{"formula": "Tl2LaYSe4", "sg": "P2/m", "xc": "r2SCAN+rVV10", "electron effective mass along [100] [m0]": 0.52, "electron effective mass along b [m0]": 0.94, "electron effective mass perpendicular to the ab plane [m0]": 3.9}
{"formula": "Li5MoO5", "sg": "C2/m, no. 12", "xc": "r2SCAN+U", "electron effective mass along b [m0]": 0.81, "effective electron mass at 27° to the ab-plane normal [m0]": 1.0}
{"formula": "InUBr6", "sg": "R-3, no. 148", "xc": "r2SCAN+U", "m_e* in the ab plane [m0]": 11, "m_e* along c [m0]": 24}
{"formula": "Sc2W3O12", "sg": "Pbcn", "xc": "r²SCAN", "electron effective mass along b [m0]": 1.1, "m_e* along c [m0]": 1.1, "electron effective mass along [100] [m0]": 16}